First-principles data

Crystal & Space group & Method & Result \\
\hline
Au$_6$Ag$_2$Zn$_3$ & C2/m, No. 12 & PET-OMat-S (machine-learned potential) & shear modulus (VRH average) 20.90 GPa; Young's modulus (Voigt–Reuss–Hill average) 59.00 GPa; ν$_{VRH}$ 0.411; longitudinal sound velocity v$_l$ (polycrystalline) 3.138 km/s; transverse elastic wave velocity in the polycrystal 1.217 km/s; Debye temperature from elastic constants 159.6 K \\
RuCo$_4$Al$_2$Si$_3$ & Amm2, No. 38 & PET-OMat-S (machine-learned potential) & shear modulus (VRH average) 74.05 GPa; Young's modulus (Voigt–Reuss–Hill average) 198.1 GPa; highest zone-center phonon frequency of the computed cell 388.9 1/cm; formation energy referenced to the Cmmm phases of RuCo$_4$Al$_5$ and RuCo$_4$Si$_5$ -53.91 meV per atom; ν$_{VRH}$ 0.338; longitudinal sound velocity v$_l$ (polycrystalline) 6.630 km/s \\
AgAsO$_2$ & C2, No. 5 & MACE-MPA-0 (machine-learned potential) & shear modulus (VRH average) 10.99 GPa; Young's modulus (Voigt–Reuss–Hill average) 27.40 GPa; ν$_{VRH}$ 0.246; longitudinal sound velocity v$_l$ (polycrystalline) 2.583 km/s; transverse elastic wave velocity in the polycrystal 1.498 km/s; Debye temperature from elastic constants 188.2 K \\
Hf$_3$Ru$_2$Ir & P4/mmm, No. 123 & PET-OMat-S (machine-learned potential) & shear modulus (VRH average) 75.90 GPa; Young's modulus (Voigt–Reuss–Hill average) 201.6 GPa; stiffness matrix element C11 287.9 GPa; stiffness matrix element C12 157.2 GPa; stiffness matrix element C13 137.3 GPa; stiffness matrix element C33 318.0 GPa \\
Rh3NiPt3 & Cmcm & PET-OMat-S (machine-learned potential) & shear modulus (VRH average) 98.47 GPa; Young's modulus (Voigt–Reuss–Hill average) 259.1 GPa; highest zone-center phonon frequency of the computed cell 227.8 1/cm; formation energy referenced to the I4/mmm phases of Rh$_3$Ni$_4$ and Rh$_3$Pt$_4$ -26.43 meV per atom; ν$_{VRH}$ 0.316; longitudinal sound velocity v$_l$ (polycrystalline) 4.814 km/s \\
In$_2$Al$_5$As$_6$Sb & R3m, No. 160 & GGA-PBEsol & shear modulus (VRH average) 30.69 GPa; Young's modulus (Voigt–Reuss–Hill average) 78.89 GPa; stiffness matrix element C11 105.5 GPa; stiffness matrix element C12 40.15 GPa; stiffness matrix element C13 34.98 GPa \\
Zr6Ga2Al & P-62m & PET-OMAD-S (machine-learned potential) & shear modulus (VRH average) 32.84 GPa; Young's modulus (Voigt–Reuss–Hill average) 88.60 GPa; stiffness matrix element C11 143.6 GPa; stiffness matrix element C12 75.76 GPa; stiffness matrix element C13 85.30 GPa; stiffness matrix element C33 107.7 GPa \\
TiVN$_2$ & P4/mmm, No. 123 & GFN1-xTB (tight binding) & shear modulus (VRH average) 76.66 GPa; Young's modulus (Voigt–Reuss–Hill average) 204.8 GPa; formation energy referenced to the Fm$\bar{3}$m phases of TiN and VN -200.1 meV per atom; ν$_{VRH}$ 0.336; longitudinal sound velocity v$_l$ (polycrystalline) 6.989 km/s; transverse elastic wave velocity in the polycrystal 3.476 km/s \\